First-principles data

Fe₅Co₄Pt [P4/mmm] / DFT-r2SCAN (remark: doubtful: it includes the strain energy of another functional's geometry) / E_form: -0.21 eV/atom
Ti₃Pt₂NiSi₃ [P3m1] / PET-OMat-S (machine-learned potential) / E_form: -0.87 eV/atom
ordered In₀.₇₅Al₀.₂₅Sb₀.₅As₀.₅ [P3m1] / LAK / E_form: -0.35 eV/atom
Sr₂NiO₃I [P4/nmm] / DFT-HSE06 / E_form: -2.00 eV/atom